Simulation summary

According to Boltzmann equation in r2SCAN, monoclinic Ba2Ca(BO3)2 (space group C2/m) has a coherence fraction κC/(κP + κC) at 300 K from r2SCAN BTE calculations of 10.41 %, a ratio of maximum to minimum directional lattice thermal conductivity at 300 K from the Boltzmann transport equation with the r2SCAN functional of 1.52, a smallest principal value of the lattice thermal conductivity tensor at 300 K from the Boltzmann transport equation with r²SCAN of 2.18 W m-1 K-1, a mean relative phonon linewidth at 300 K (BTE, r2SCAN) of 3.18 % and a r2SCAN direction-averaged lattice thermal conductivity κL at 300 K of 2.64 W m-1 K-1.
According to Boltzmann equation in r2SCAN+rVV10, MgHgCd2Te4 (space group I-42m) has a coherence fraction κC/(κP + κC) at 300 K from r2SCAN BTE calculations of 6.16 %, a ratio of maximum to minimum directional lattice thermal conductivity at 300 K from the Boltzmann transport equation with the r2SCAN functional of 1.05, a smallest principal value of the lattice thermal conductivity tensor at 300 K from the Boltzmann transport equation with r²SCAN of 1.26 W m-1 K-1, a mean relative phonon linewidth at 300 K (BTE, r2SCAN) of 3.32 % and an isotropic average of the lattice thermal conductivity tensor at 300 K (Boltzmann transport, r2SCAN meta-GGA) of 1.30 W m-1 K-1.
According to Boltzmann equation in r2SCAN+rVV10, Bi3SbTe6 (space group R-3m) has a coherence fraction κC/(κP + κC) at 300 K from r2SCAN BTE calculations of 15.30 %, a ratio of maximum to minimum directional lattice thermal conductivity at 300 K from the Boltzmann transport equation with the r2SCAN functional of 2.68, a smallest principal value of the lattice thermal conductivity tensor at 300 K from the Boltzmann transport equation with r²SCAN of 0.59 W m-1 K-1, a mean relative phonon linewidth at 300 K (BTE, r2SCAN) of 2.62 % and an isotropic average of the lattice thermal conductivity tensor at 300 K (Boltzmann transport, r2SCAN meta-GGA) of 1.24 W m-1 K-1. Experiment gives Bi1.5Sb0.5Te3 (alloy, R-3m) a thermal conductivity of 0.79 W/(m K) (single crystal, in the basal plane, 298 K, lattice part, p-type).
At the Boltzmann equation in r2SCAN level, orthorhombic Mg2InPN4 (space group Pmn2_1) shows a coherence fraction κC/(κP + κC) at 300 K from r2SCAN BTE calculations of 0.57 %, a ratio of maximum to minimum directional lattice thermal conductivity at 300 K from the Boltzmann transport equation with the r2SCAN functional of 1.35, a smallest principal value of the lattice thermal conductivity tensor at 300 K from the Boltzmann transport equation with r²SCAN of 25.04 W m-1 K-1, a mean relative phonon linewidth at 300 K (BTE, r2SCAN) of 0.58 % and an isotropic average of the lattice thermal conductivity tensor at 300 K (Boltzmann transport, r2SCAN meta-GGA) of 30.61 W m-1 K-1.
At the Boltzmann equation in r2SCAN level, double perovskite Sr2NdBiO6 shows a coherence fraction κC/(κP + κC) at 300 K from r2SCAN BTE calculations of 17.93 %, a ratio of the largest to the smallest principal lattice thermal conductivity at 300 K calculated with r2SCAN of 1.15, a minimum over directions of the r2SCAN lattice thermal conductivity (LTC) at 300 K of 2.32 W m-1 K-1, a mean relative phonon linewidth at 300 K (r2SCAN) of 3.7 % and an isotropic average of the lattice thermal conductivity tensor at 300 K (Boltzmann transport, r2SCAN meta-GGA) of 2.45 W m-1 K-1.
According to Boltzmann equation in r2SCAN, monoclinic double perovskite Sr2InNbO6 has a coherence fraction κC/(κP + κC) at 300 K from r2SCAN BTE calculations of 14.00 %, a ratio of maximum to minimum directional lattice thermal conductivity at 300 K from the Boltzmann transport equation with the r2SCAN functional of 1.08, a smallest principal value of the lattice thermal conductivity tensor at 300 K from the Boltzmann transport equation with r²SCAN of 3.50 W m-1 K-1, a mean relative phonon linewidth at 300 K (BTE, r2SCAN) of 3.10 % and a r2SCAN direction-averaged lattice thermal conductivity κL at 300 K of 3.64 W m-1 K-1.
According to Boltzmann equation in r2SCAN+rVV10, hexagonal AcN (space group P6_3mc) has a coherence fraction κC/(κP + κC) at 300 K from r2SCAN BTE calculations of 0.26 %, a ratio of maximum to minimum directional lattice thermal conductivity at 300 K from the Boltzmann transport equation with the r2SCAN functional of 1.34, a smallest principal value of the lattice thermal conductivity tensor at 300 K from the Boltzmann transport equation with r²SCAN of 19.93 W m-1 K-1, a mean relative phonon linewidth at 300 K (BTE, r2SCAN) of 0.89 %, an isotropic average of the lattice thermal conductivity tensor at 300 K (Boltzmann transport, r2SCAN meta-GGA) of 22.19 W m-1 K-1 and an average κ_lat (r2SCAN+vdW, 300 K, grain size 20 nm) of 6.66 W m-1 K-1.
At the Boltzmann equation in r2SCAN+rVV10 level, Bi2Te2S (space group R-3m) (remark: relaxed again to a volume 8% larger than its try's) shows a coherence fraction κC/(κP + κC) at 300 K from r2SCAN BTE calculations of 5.00 %, a ratio of maximum to minimum directional lattice thermal conductivity at 300 K from the Boltzmann transport equation with the r2SCAN functional of 3.47, a smallest principal value of the lattice thermal conductivity tensor at 300 K from the Boltzmann transport equation with r²SCAN of 0.79 W m-1 K-1, a mean relative phonon linewidth at 300 K (BTE, r2SCAN) of 2.90 % and an isotropic average of the lattice thermal conductivity tensor at 300 K (Boltzmann transport, r2SCAN meta-GGA) of 2.08 W m-1 K-1.
At the Boltzmann equation in r2SCAN level, stannite Cu2ZnSiTe4 (space group I-42m) shows a coherence fraction κC/(κP + κC) at 300 K from r2SCAN BTE calculations of 1.37 %, a ratio of maximum to minimum directional lattice thermal conductivity at 300 K from the Boltzmann transport equation with the r2SCAN functional of 1.27, a smallest principal value of the lattice thermal conductivity tensor at 300 K from the Boltzmann transport equation with r²SCAN of 7.31 W m-1 K-1, a mean relative phonon linewidth at 300 K (BTE, r2SCAN) of 1.02 %, an isotropic average of the lattice thermal conductivity tensor at 300 K (Boltzmann transport, r2SCAN meta-GGA) of 8.62 W m-1 K-1 and a r2SCAN orientationally averaged lattice thermal conductivity κ_lat for 50 nm grains at 300 K of 3 W m-1 K-1.
According to Boltzmann equation in r2SCAN, tetragonal CeOs4B4 (space group P4_2/n) has a coherence fraction κC/(κP + κC) at 300 K from r2SCAN BTE calculations of 0.93 % and a mean relative phonon linewidth at 300 K (BTE, r2SCAN) of 0.73 %.
At the Boltzmann equation in r2SCAN+rVV10 level, Sr3AlP3 (space group Cmce) shows a coherence fraction κC/(κP + κC) at 300 K from r2SCAN BTE calculations of 9.11 %, a ratio of maximum to minimum directional lattice thermal conductivity at 300 K from the Boltzmann transport equation with the r2SCAN functional of 1.21, a smallest principal value of the lattice thermal conductivity tensor at 300 K from the Boltzmann transport equation with r²SCAN of 2.39 W m-1 K-1, a mean relative phonon linewidth at 300 K (BTE, r2SCAN) of 2.06 % and an average κ_lat (r2SCAN+vdW, 300 K) of 2.57 W m-1 K-1.
According to Boltzmann equation in r2SCAN, rhombohedral MgZnTeSe (space group R3m) has a coherence fraction κC/(κP + κC) at 300 K from r2SCAN BTE calculations of 0.44 %, a ratio of maximum to minimum directional lattice thermal conductivity at 300 K from the Boltzmann transport equation with the r2SCAN functional of 1.33, a smallest principal value of the lattice thermal conductivity tensor at 300 K from the Boltzmann transport equation with r²SCAN of 11.45 W m-1 K-1, a mean relative phonon linewidth at 300 K (BTE, r2SCAN) of 0.81 % and a r2SCAN direction-averaged lattice thermal conductivity κL at 300 K of 14.0 W m-1 K-1.
According to Boltzmann equation in r2SCAN, GaN has a coherence fraction κC/(κP + κC) at 300 K from r2SCAN BTE calculations of 0.00 %, a ratio of maximum to minimum directional lattice thermal conductivity at 300 K from the Boltzmann transport equation with the r2SCAN functional of 1.01, a smallest principal value of the lattice thermal conductivity tensor at 300 K from the Boltzmann transport equation with r²SCAN of 229.96 W m-1 K-1, a mean relative phonon linewidth at 300 K (BTE, r2SCAN) of 0.20 % and a r2SCAN direction-averaged lattice thermal conductivity κL at 300 K of 230.54 W m-1 K-1. When it is measured, the thermal conductivity is 1.95 W/(cm K).
At the Boltzmann equation in r2SCAN level, antifluorite Mg2C shows a coherence fraction κC/(κP + κC) at 300 K from r2SCAN BTE calculations of 3.00 %, a ratio of maximum to minimum directional lattice thermal conductivity at 300 K from the Boltzmann transport equation with the r2SCAN functional of 1.00, a smallest principal value of the lattice thermal conductivity tensor at 300 K from the Boltzmann transport equation with r²SCAN of 30.70 W m-1 K-1, a mean relative phonon linewidth at 300 K (BTE, r2SCAN) of 2.70 % and a r2SCAN direction-averaged lattice thermal conductivity κL at 300 K of 30.7 W m-1 K-1.
According to Boltzmann equation in r2SCAN, Mg2AsN3 (space group Cmc21) has a coherence fraction κC/(κP + κC) at 300 K from r2SCAN BTE calculations of 0.62 %, a ratio of maximum to minimum directional lattice thermal conductivity at 300 K from the Boltzmann transport equation with the r2SCAN functional of 1.24, a smallest principal value of the lattice thermal conductivity tensor at 300 K from the Boltzmann transport equation with r²SCAN of 39.51 W m-1 K-1, a mean relative phonon linewidth at 300 K (BTE, r2SCAN) of 0.62 %, an isotropic average of the lattice thermal conductivity tensor at 300 K (Boltzmann transport, r2SCAN meta-GGA) of 43.24 W m-1 K-1 and a r2SCAN orientationally averaged lattice thermal conductivity κ_lat for 20 nm grains at 300 K of 10.43 W m-1 K-1.
At the Boltzmann equation in r2SCAN level, ilmenite-type LiAsO3 shows a coherence fraction κC/(κP + κC) at 300 K from r2SCAN BTE calculations of 1.95 %, a ratio of maximum to minimum directional lattice thermal conductivity at 300 K from the Boltzmann transport equation with the r2SCAN functional of 3.94, a smallest principal value of the lattice thermal conductivity tensor at 300 K from the Boltzmann transport equation with r²SCAN of 7.26 W m-1 K-1, a mean relative phonon linewidth at 300 K (BTE, r2SCAN) of 1.50 % and a r2SCAN direction-averaged lattice thermal conductivity κL at 300 K of 21.5 W m-1 K-1.
At the Boltzmann equation in r2SCAN level, monoclinic Zn2HfO4 (space group C2/m) shows a coherence fraction κC/(κP + κC) at 300 K from r2SCAN BTE calculations of 2.02 %, a ratio of maximum to minimum directional lattice thermal conductivity at 300 K from the Boltzmann transport equation with the r2SCAN functional of 2.08, a minimum over directions of the r2SCAN lattice thermal conductivity (LTC) at 300 K of 8.00 W m-1 K-1, a mean relative phonon linewidth at 300 K (BTE, r2SCAN) of 2.21 % and an isotropic average of the lattice thermal conductivity tensor at 300 K (Boltzmann transport, r2SCAN meta-GGA) of 12.38 W m-1 K-1.
At the Boltzmann equation in r2SCAN level, hexagonal NaPt2Se3 (space group P6_3mc) shows a coherence fraction κC/(κP + κC) at 300 K from r2SCAN BTE calculations of 5.18 %, a ratio of maximum to minimum directional lattice thermal conductivity at 300 K from the Boltzmann transport equation with the r2SCAN functional of 8.42, a smallest principal value of the lattice thermal conductivity tensor at 300 K from the Boltzmann transport equation with r²SCAN of 0.45 W m-1 K-1, a mean relative phonon linewidth at 300 K (r2SCAN) of 2.2 % and a r2SCAN direction-averaged lattice thermal conductivity κL at 300 K of 2.68 W m-1 K-1.
At the Boltzmann equation in r2SCAN level, tetragonal BeCdSn2P4 (space group I-4) shows a coherence fraction κC/(κP + κC) at 300 K from r2SCAN BTE calculations of 0.28 %, a ratio of maximum to minimum directional lattice thermal conductivity at 300 K from the Boltzmann transport equation with the r2SCAN functional of 1.08, a smallest principal value of the lattice thermal conductivity tensor at 300 K from the Boltzmann transport equation with r²SCAN of 17.21 W m-1 K-1, a mean relative phonon linewidth at 300 K (BTE, r2SCAN) of 0.54 % and a r2SCAN direction-averaged lattice thermal conductivity κL at 300 K of 18.1 W m-1 K-1.
According to Boltzmann equation in r2SCAN, rhombohedral MgCdO2 (space group R-3m) has a coherence fraction κC/(κP + κC) at 300 K from r2SCAN BTE calculations of 3.80 %, a ratio of maximum to minimum directional lattice thermal conductivity at 300 K from the Boltzmann transport equation with the r2SCAN functional of 1.12, a smallest principal value of the lattice thermal conductivity tensor at 300 K from the Boltzmann transport equation with r²SCAN of 8.11 W m-1 K-1, a mean relative phonon linewidth at 300 K (BTE, r2SCAN) of 2.54 % and a r2SCAN direction-averaged lattice thermal conductivity κL at 300 K of 8.74 W m-1 K-1.
According to Boltzmann equation in r2SCAN, alpha-LaB3O6 has a coherence fraction κC/(κP + κC) at 300 K from r2SCAN BTE calculations of 7.44 %, a ratio of maximum to minimum directional lattice thermal conductivity at 300 K from the Boltzmann transport equation with the r2SCAN functional of 3.01, a minimum over directions of the r2SCAN lattice thermal conductivity (LTC) at 300 K of 3.40 W m-1 K-1, a mean relative phonon linewidth at 300 K (BTE, r2SCAN) of 1.65 % and an isotropic average of the lattice thermal conductivity tensor at 300 K (Boltzmann transport, r2SCAN meta-GGA) of 5.70 W m-1 K-1.
At the Boltzmann equation in r2SCAN level, BaZnCl4 (space group Pbcn) shows a coherence fraction κC/(κP + κC) at 300 K from r2SCAN BTE calculations of 25.00 %, a ratio of maximum to minimum directional lattice thermal conductivity at 300 K from the Boltzmann transport equation with the r2SCAN functional of 1.52, a smallest principal value of the lattice thermal conductivity tensor at 300 K from the Boltzmann transport equation with r²SCAN of 0.62 W m-1 K-1, a mean relative phonon linewidth at 300 K (BTE, r2SCAN) of 5.00 % and a r2SCAN direction-averaged lattice thermal conductivity κL at 300 K of 0.75 W m-1 K-1.
At the Boltzmann equation in r2SCAN+rVV10 level, rhombohedral ZnIn4P4S (space group R3m) shows a coherence fraction κC/(κP + κC) at 300 K from r2SCAN BTE calculations of 0.81 %, a ratio of maximum to minimum directional lattice thermal conductivity at 300 K from the Boltzmann transport equation with the r2SCAN functional of 1.09, a smallest principal value of the lattice thermal conductivity tensor at 300 K from the Boltzmann transport equation with r²SCAN of 11.55 W m-1 K-1, a mean relative phonon linewidth at 300 K (BTE, r2SCAN) of 1.49 % and an average κ_lat (r2SCAN+vdW, 300 K) of 11.9 W m-1 K-1.
According to Boltzmann equation in r2SCAN, monoclinic MgB2O4 (space group C2/c) has a coherence fraction κC/(κP + κC) at 300 K from r2SCAN BTE calculations of 2.50 %, a ratio of maximum to minimum directional lattice thermal conductivity at 300 K from the Boltzmann transport equation with the r2SCAN functional of 2.35, a smallest principal value of the lattice thermal conductivity tensor at 300 K from the Boltzmann transport equation with r²SCAN of 12.96 W m-1 K-1, a mean relative phonon linewidth at 300 K (BTE, r2SCAN) of 0.88 % and a r2SCAN direction-averaged lattice thermal conductivity κL at 300 K of 21.03 W m-1 K-1.